Computed values

| Crystal | Space group | Case | Functional | Result |
|---|---|---|---|---|
| WMo2ReS8 | - | Nb substituting for Mo (site 2 of 2) in a sheet, 25% Nb | LDA | DOS near E_F (about ±0.4 eV) 0.128 states/eV per atom |
| Nb4TiN5 | I4/mmm | (110) slab, 8.8 Å film | GGA-PBE | calculated band-gap energy 0.00 eV |
| Fe6AlAsN2 | I-42m | (100) slab, 7.8 Å film | GGA-PBE | surface energy 1.72 J m⁻² |
| Sr2TiNbO6 | P4/mmm | neutral O vacancy (next to 2 Ti), 30-atom cell | GGA-PBEsol | average outward displacement of the defect's nearest neighbors 0.061 angstrom; largest displacement of a host atom 0.134 angstrom |
| ordered Co2Hf0.5Zr0.5Si2 | C2/m | - | r²SCAN | calculated band-gap energy 0.00 eV |
| Tl2O | - | neutral Tl vacancy in a sheet, 36-atom cell | r2SCAN+D3(BJ)-ATM | work function φ 4.96 eV |
| NaLiS2 | C2/m | (010) surface, 6.9 Å film | LDA | ionisation energy 4.49 eV |
| ZnCdAl4O8 | F-43m | - | GGA-PBE | ΔH_mix relative to CdAl2O4 (Fd-3m) and ZnAl2O4 (Fd-3m) 15.73 meV per atom; highest Gamma-point phonon wavenumber of the calculated cell 803.3 cm-1 |